Calculated properties

Crystal; Symmetry; Functional; Remark; net magnetization [Bohr magnetons per atom]
CdGaSbTe; I212121, No. 24; r²SCAN+rVV10; -; 0.00
SrNi2Ge; P63/mmc; PBEsol; -; 0.00
Cu2VO3(AsO4); Cm, No. 8; r²SCAN+U; -; 0.00
PrAg3Te3; R-3, No. 148; r2SCAN; 4f moments left out; 0.00